Calculated properties

1. half-Heusler LuNiBi, (001) in-plane biaxial strain of -0.5%: DFT-PBEsol volume 20.7 Å³ per atom